Simulation summary

According to HSE06 ΔSCF on r2SCAN geometries, an O atom (of a hydroxyl; neighbours Zn at 1.98 Å (which has 3 O), Zn at 2.02 Å (4 O), Zn at 2.34 Å (6 O); H at 1.002 Å; 1.0 Å from the defect) at interstitial H (charge -1; as a hydroxyl; nearest metals Zn at 2.4 Å, Zn at 2.5 Å, Zn at 2.7 Å, Zn at 2.8 Å and Zn at 2.8 Å) in In-Zn-O in the amorphous phase (In:Zn at. ratio 1:5) (remark: a learned potential made the glass; it may ionize in a larger cell; metals trap two of the electrons, and in HSE06 such forms are almost never as stable as charge +1; without the cell's charged background, about 0.2 eV higher per unit of positive charge) has a core-electron binding energy shift ΔCEBE of O 1s from the O mean in the defect-free film of 0.36 eV.
At the PBEsol ΔSCF on r2SCAN+rVV10 geometries level, an O atom (bonded to H and C; donating an H bond to O) of intact adsorbed EtCOOH on hydroxylated anatase TiO2(001), with 4.7 terminal OH per nm² (coverage 0.78 per nm²) (remark: not checked against measurements; the real surface's full reconstruction is left out) shows a core-level O 1s binding-energy shift (relative to O bonded to H and C in gaseous EtCOOH) of -1.58 eV.
According to RPBE ΔSCF on r2SCAN+rVV10 geometries, an O atom (bonded to 3 Al of the surface) of reacted H2O2 (split into H2O (on Al) and O (on Al)) on bare Al(111) (coverage 0.91 per nm²) (remark: not checked against measurements; other products may be lower) has an O 1s core-level shift relative to O bonded to H and O in gas-phase H2O2 (adsorbate-free surface's work function added) of -5.93 eV.
At the HSE06 ΔSCF on r2SCAN geometries level, Sn on Hf's site next to interstitial N in monoclinic HfO2 in P21/c (charge +1, atom: O with 1 N at 1.46 Å, 2 Hf at 2.13 to 2.21 Å and 1 Sn at 2.38 Å, 1.5 Å from the defect) (remark: such values missed their lab check) shows an O 1s core-level shift relative to the same site in the perfect crystal of 2.39 eV and an O 1s core-level binding energy shift relative to the average over O sites in the perfect crystal of 2.13 eV.
According to LAK ΔSCF on r2SCAN geometries, an O atom (neighbours Ga at 1.83 Å (which has 4 O), Ga at 1.85 Å (4 O), In at 2.53 Å (6 O); 2.79 Å from the defect) at an O vacancy (charge +2; the missing O was bonded to 1 In and 3 Ga; nearest metals Ga at 1.8 Å, Ga at 2.3 Å, In at 2.8 Å, Ga at 3.2 Å and Ga at 3.5 Å) in In-Ga-O in the amorphous phase (In:Ga at. ratio 1:2) (remark: not checked against measurements; a learned potential made the glass; without the cell's charged background, about 0.2 eV higher per unit of positive charge) has a core-electron binding energy shift ΔCEBE of O 1s from the O mean in the defect-free film of -0.19 eV.
At the LAK ΔSCF on r2SCAN geometries level, an O atom (neighbours In at 2.08 Å (which has 5 O), In at 2.22 Å (6 O), In at 2.44 Å (5 O), In at 2.52 Å (5 O); 3.9 Å from the defect) at an O vacancy holding two H (charge 0; as two H on metals; the missing O was bonded to 3 In and 1 Zn; nearest metals In at 2.1 Å, In at 2.1 Å, Zn at 2.3 Å, In at 2.5 Å and Zn at 2.9 Å) in amorphous In-Ga-Zn-O (In:Ga:Zn = 3:1:1) (remark: not checked against measurements; a learned potential made the glass) shows a core-electron binding energy shift ΔCEBE of O 1s from the O mean in the defect-free film of -0.58 eV.
At the LAK ΔSCF on r2SCAN geometries level, the O atom (of those within 4 Å) whose 1s level changes most at an O vacancy (charge 0) in In-Zn-O in the amorphous phase (In:Zn at. ratio 1:1) (remark: not checked against measurements; a learned potential made the glass; some sites may ionize in a larger cell; some sites aren't minima in HSE06; some sites include a lasting rearrangement of the glass) shows a mean shift in O 1s core-electron binding energy (ΔCEBE) across 25 sites, measured from the oxygen average in the defect-free film of -0.05 eV, an O 1s BE shift vs. the defect-free film's O mean (lowest of 25 sites) of -0.52 eV, a highest of 25 site-resolved oxygen 1s binding-energy shifts, with the oxygen mean in the defect-free film taken as zero of 0.67 eV, an O 1s binding energy shift scatter (1σ, 25 sites) of 0.29 eV, an average O 1s binding energy of the 10 sites bonded to 2 In and 2 Zn minus the average for O in the defect-free film of -0.04 eV and an average O 1s binding energy of the 3 sites bonded to 3 In and 1 Zn minus the average for O in the defect-free film of 0.04 eV.
According to HSE06 ΔSCF, an O atom (bonded to 2 Si at 1.62 Å with an angle of 142°; 4.8 Å from the defect's centre; 4.1 Å into the amorphous SiO2 from the interface) at an O vacancy (charge 0; 5.5 Å into the amorphous SiO2 from the interface) in a stack of GaN(1-100) with an overlayer of SiO2 (remark: atoms' shifts narrowly missed their lab check; one small model of the interface) has an O 1s core-electron binding energy shift (ΔCEBE), zeroed at the interior average of the amorphous SiO2 film without the defect of -0.03 eV.
According to r2SCAN ΔSCF on HSE06 geometries, an O atom (bonded to 1 H at 0.97 Å, 1 Zn at 2.04 Å and 2 In at 2.27 to 2.36 Å; bonded to the added H; 7.0 Å into the amorphous InGaZnO4 from the interface) at an O vacancy with added 2 H (charge +4; 6.3 Å into the amorphous InGaZnO4 from the interface) in a stack of amorphous Al2O3 film on amorphous InGaZnO4 (remark: atoms' shifts narrowly missed their lab check; one small model of the interface; includes a wider rearrangement of the stack; an unsure alignment; the passivant doesn't stay bonded at the defect) has an O 1s core-electron binding energy shift (ΔCEBE), zeroed at the interior average of the amorphous InGaZnO4 film without the defect of 2.09 eV.
According to HSE06 ΔSCF on r2SCAN geometries, an O atom (of a hydroxyl; neighbours Zn at 2.00 Å (which has 4 O), Zn at 2.06 Å (4 O), Zn at 2.11 Å (4 O); H at 0.987 Å; 0.99 Å from the defect) at interstitial H (charge +1; as a hydroxyl; nearest metals Zn at 2.4 Å, Zn at 2.4 Å, Zn at 2.7 Å, In at 2.8 Å and Ga at 2.9 Å) in a-InGaZnO4 (low density, 5.24 g/cc) (remark: a learned potential made the glass; includes a lasting rearrangement of the glass; without the cell's charged background, about 0.2 eV higher per unit of positive charge) has a core-electron binding energy shift ΔCEBE of O 1s from the O mean in the defect-free film of 0.87 eV.
According to HSE06 ΔSCF, an O atom (bonded to 2 In at 2.15 to 2.17 Å and 2 Hf at 2.22 to 2.33 Å; 4.5 Å from the defect's centre; 0.8 Å into the amorphous In3GaZn2O8 from the interface) at an O vacancy (charge +2; 0.1 Å into the amorphous HfO2 from the interface) in a stack of amorphous HfO2 film on amorphous In3GaZn2O8 (remark: atoms' shifts narrowly missed their lab check; one small model of the interface; includes a wider rearrangement of the stack; atoms move off their sites) has an O 1s core-electron binding energy shift (ΔCEBE), zeroed at the interior average of the amorphous In3GaZn2O8 film without the defect of 0.28 eV.
According to PBEsol ΔSCF on HSE06 geometries, an O atom (bonded to 1 Ga at 1.89 Å, 1 W at 1.90 Å and 1 In at 2.22 Å; bonded to the added W; 6.3 Å into the amorphous InGaZnO4 from the other interface) at W on Ga's site with added H (charge +3; spin moment 1 μB; 6.8 Å into the amorphous InGaZnO4 from the interface) in a stack of amorphous SiO2 on amorphous InGaZnO4 (remark: atoms' shifts narrowly missed their lab check; one small model of the interface; the mean of any spin-split line; includes a wider rearrangement of the stack; an unsure alignment) has an O 1s core-electron binding energy shift (ΔCEBE), zeroed at the interior average of the amorphous InGaZnO4 film without the defect of 1.39 eV.